Simulation summary

1L WSe$_2$ covered by amorphous HfO$_2$, O atom (bonded to 2 Hf at 1.98 to 2.00 Å with an angle of 103°; 0.0 Å from the defect's centre; 1.6 Å into the amorphous HfO2 from the interface) at an O dangling bond (backed by two Hf) (charge -1; 1.6 Å into the amorphous HfO2 from the interface) in a stack | r²SCAN ΔSCF on HSE06+D3(BJ) geometries (remark: atoms' shifts narrowly missed their lab check; one small model of the interface) | O 1s XPS peak shift toward higher binding energy from the average position inside the amorphous HfO$_2$ before the defect is introduced -1.30 eV